Computed values

At the DFT-r2SCAN level, Ca2Ni2In [C2/c] shows a spectral width of the indefinite-permittivity range of 0.00 eV and a mean imaginary dielectric constant ε₂ due to interband transitions at wavelengths of 800 to 2500 nm of 40.